Computed values

| compound | space group | system | functional | remark | result |
|---|---|---|---|---|---|
| La₂PdCuGe₂ | P-6m2 | (11-20) facet, 8.6 Å film | r²SCAN | - | average nearest-neighbor distance 2.656 angstrom; separation of the film's two opposite outermost atomic planes 6.920 angstrom; minimum interatomic distance 2.387 angstrom |
| MgZrRhIn | F-43m | (110) facet, 7.0 Å film | r²SCAN | - | average nearest-neighbor distance 2.713 angstrom; separation of the film's two opposite outermost atomic planes 6.241 angstrom; minimum interatomic distance 2.637 angstrom |
| WTi₃O₈ | Immm | (010) facet, 9.8 Å film | r²SCAN | - | average nearest-neighbor distance 1.892 angstrom; separation of the film's two opposite outermost atomic planes 9.090 angstrom; minimum interatomic distance 1.797 angstrom |
| BaIn₂Te₄ | P4/nbm | (101) facet, 10.9 Å film | HSE | - | average nearest-neighbor distance 2.848 angstrom; separation of the film's two opposite outermost atomic planes 10.09 angstrom; minimum interatomic distance 2.628 angstrom |
| NbRhAs₂ | Pnma | (001) facet, 12.7 Å film | r²SCAN | - | average nearest-neighbor distance 2.511 angstrom; separation of the film's two opposite outermost atomic planes 12.10 angstrom; minimum interatomic distance 2.441 angstrom |
| CaMg₂Zn₉ | C2/m | (100) facet, 4.2 Å film | r²SCAN | - | average nearest-neighbor distance 2.609 angstrom; separation of the film's two opposite outermost atomic planes 2.940 angstrom; minimum interatomic distance 2.474 angstrom |
| Zr₂Ni₃CuGa₂ | P3m1 | (11-20) facet, 6.1 Å film | r²SCAN | - | average nearest-neighbor distance 2.473 angstrom; separation of the film's two opposite outermost atomic planes 4.272 angstrom; minimum interatomic distance 2.369 angstrom |
| Mn₅Fe | Cmmm | (010) facet, 10.6 Å film | GGA-PBEsol | doubtful | average nearest-neighbor distance 2.420 angstrom; separation of the film's two opposite outermost atomic planes 8.693 angstrom; minimum interatomic distance 2.394 angstrom |
| PtAu | P6₃/mmc | (10-10) facet, 9.7 Å film | r²SCAN | - | average nearest-neighbor distance 2.751 angstrom; separation of the film's two opposite outermost atomic planes 7.630 angstrom; minimum interatomic distance 2.698 angstrom |
| CoV | - | (110) slab, about 10 Å thick, with Cu for the outermost Co | GGA-PBEsol | - | average nearest-neighbor distance 2.431 angstrom; geometric thickness (center to center of the outermost atoms) 8.823 angstrom; substituent–host NN distance in the slab 2.568 angstrom |
| Ag₂Al₃ | R-3m | (0001) facet, 10.8 Å film | r²SCAN | - | average nearest-neighbor distance 2.839 angstrom; separation of the film's two opposite outermost atomic planes 9.120 angstrom; minimum interatomic distance 2.819 angstrom |
| TiV | P4/nmm | (001) facet, 19.3 Å film | r²SCAN | - | average nearest-neighbor distance 2.614 angstrom; separation of the film's two opposite outermost atomic planes 17.43 angstrom; minimum interatomic distance 2.508 angstrom |
| CaIr₂B₂ | Fddd | (010) facet, 6.9 Å film | r²SCAN | - | average nearest-neighbor distance 2.203 angstrom; separation of the film's two opposite outermost atomic planes 5.488 angstrom; minimum interatomic distance 1.967 angstrom |
| Ir₂Si | Fm-3m | (111) facet, 12.9 Å film | r²SCAN | - | average nearest-neighbor distance 2.414 angstrom; separation of the film's two opposite outermost atomic planes 11.19 angstrom; minimum interatomic distance 2.405 angstrom |
| B-Ta2O5 | C2/c | (001) surface, 8.0 Å film | GGA-PBEsol | - | average nearest-neighbor distance 1.847 angstrom; separation of the film's two opposite outermost atomic planes 9.140 angstrom; minimum interatomic distance 1.745 angstrom |
| CsAc₂F₇ | Cmmm | (100) facet, 15.5 Å film | HSE | - | average nearest-neighbor distance 2.502 angstrom; separation of the film's two opposite outermost atomic planes 14.65 angstrom; minimum interatomic distance 2.326 angstrom |
| Hf4Se | - | (100) film, about 8 Å thick, with Ti for the outermost Hf | GGA-PBEsol | - | average nearest-neighbor distance 2.866 angstrom; geometric thickness (center to center of the outermost atoms) 5.845 angstrom; substituent–host NN distance in the slab 2.856 angstrom |
| Pd₈Al | - | (001) slab, about 8 Å thick, with In for the outermost Al | GGA-PBEsol | - | average nearest-neighbor distance 2.686 angstrom; geometric thickness (center to center of the outermost atoms) 6.176 angstrom; substituent–host NN distance in the slab 2.754 angstrom |
| Sr₂Sb₂Te | I4/mmm | (101) facet, 4.2 Å film | r²SCAN | - | average nearest-neighbor distance 3.050 angstrom; separation of the film's two opposite outermost atomic planes 2.008 angstrom; minimum interatomic distance 2.961 angstrom |
| Y₂SSe₂ | Immm | (010) facet, 5.6 Å film | HSE | - | average nearest-neighbor distance 2.735 angstrom; separation of the film's two opposite outermost atomic planes 3.153 angstrom; minimum interatomic distance 2.722 angstrom |
| AgAl3 | Pmmn | (100) surface, 4.4 Å film | r²SCAN | - | average nearest-neighbor distance 2.742 angstrom; separation of the film's two opposite outermost atomic planes 2.886 angstrom; minimum interatomic distance 2.710 angstrom |
| Ti2Nb2CN3 | P4/mmm | (110) surface, 8.6 Å film | r²SCAN | - | average nearest-neighbor distance 2.109 angstrom; separation of the film's two opposite outermost atomic planes 6.794 angstrom; minimum interatomic distance 2.005 angstrom |
| SrCuCo₂F₈ | Cmmm | (010) facet, 10.8 Å film | r²SCAN | - | average nearest-neighbor distance 2.032 angstrom; separation of the film's two opposite outermost atomic planes 9.742 angstrom; minimum interatomic distance 1.955 angstrom |
| In₂Al₂PSb₃ | Cm | (010) facet, 10.9 Å film | HSE | - | average nearest-neighbor distance 2.555 angstrom; separation of the film's two opposite outermost atomic planes 9.618 angstrom; minimum interatomic distance 2.319 angstrom |